Crystal, Space group, Case, Theory, Result
AlB5N6, "P-62m, #189", under uniaxial strain of -1.5% in the [1-100] direction, PBE+D3(BJ), length of lattice vector a 4.482 Å; c-axis lattice parameter 6.444 Å; mass per unit volume 2.421 g cm⁻³; average nearest-neighbor distance 1.475 Å; shortest B nearest-neighbour distance 1.400 Å; first-shell B bond distance (max.) 1.514 Å
CrMoCN, "P3m1, #156", -, r2SCAN, magnetic moment per atom 0.24 μB per atom